Computed values

formula, space group, system, method, result, observed
GdAgOSe, I4_1md, -, SevenNet-l3i5 (machine-learned potential), lowest optical phonon at the zone centre (negative if imaginary) -178.2 cm⁻¹, -
arsenic(V) fluoride, I4/m, -, r2SCAN+D3(BJ), lowest optical phonon at the zone centre (negative if imaginary) -104.5 cm⁻¹; mean electronic relative permittivity 2.097; long-wavelength refractive index (mean over directions) 1.448; birefringence (extraordinary less ordinary index) 0.066, -
chlorargyrite (silver monochloride), -, -1.5% uniaxial strain along [001], r2SCAN meta-GGA, lowest optical phonon at the zone centre (negative if imaginary) 107.7 cm⁻¹; mean electronic relative permittivity 4.532, unstrained AgCl (Fm-3m): electronic permittivity = 4 (square of refractive index)
antifluorite diberyllium carbide, -, +2.4% biaxial strain in the (110) plane, DFT (PBEsol), lowest optical phonon at the zone centre (negative if imaginary) 557.4 cm⁻¹; mean electronic relative permittivity 7.135; long-wavelength refractive index (mean over directions) 2.671, unstrained Be2C (Fm-3m): refractive index = 2.635
YSc2Al2N5, R3m, -, DFT (PBE), lowest optical phonon at the zone centre (negative if imaginary) 99.26 cm⁻¹, -
TiW, P21/m, +1.5% biaxial strain in the (001) plane, r2SCAN meta-GGA, lowest optical phonon at the zone centre (negative if imaginary) 133.4 cm⁻¹, -
Ta2As3, C2/m, -, SevenNet-l3i5 (machine-learned potential), lowest optical phonon at the zone centre (negative if imaginary) 67.31 cm⁻¹, -
AlB2-type titanium diboride, P6/mmm, -3% biaxial strain in the (11-20) plane, r2SCAN meta-GGA, lowest optical phonon at the zone centre (negative if imaginary) 537.7 cm⁻¹, -
Ge2SeS, P4/mmm, -, PET-OMat-S (machine-learned potential), lowest optical phonon at the zone centre (negative if imaginary) -140.5 cm⁻¹, -
α-germanium(II) telluride, -, -0.8% biaxial strain in the (0001) plane, DFT (PBE), lowest optical phonon at the zone centre (negative if imaginary) 98.14 cm⁻¹, -
hcp platinum, P6_3/mmc, -, DFT (PBEsol), lowest optical phonon at the zone centre (negative if imaginary) 22.23 cm⁻¹, -
HgZn2SeTe2, P3m1, -, Stillinger-Weber (force field), lowest optical phonon at the zone centre (negative if imaginary) 41.12 cm⁻¹, -
YTaO4, Cmmm, -, DFT (PBEsol), lowest optical phonon at the zone centre (negative if imaginary) -97.69 cm⁻¹; mean electronic relative permittivity 4.916; long-wavelength refractive index (mean over directions) 2.217, -
TiMoN, Cmmm, -, PET-OMat-S (machine-learned potential), lowest optical phonon at the zone centre (negative if imaginary) -79.96 cm⁻¹, -
R8 elemental silicon, -, -, PET-MAD-S 1.6 (machine-learned potential), lowest optical phonon at the zone centre (negative if imaginary) 144.1 cm⁻¹, -
LaMn2Co3, P6/mmm, -, MACE-MPA-0 (machine-learned potential), lowest optical phonon at the zone centre (negative if imaginary) 61.09 cm⁻¹, -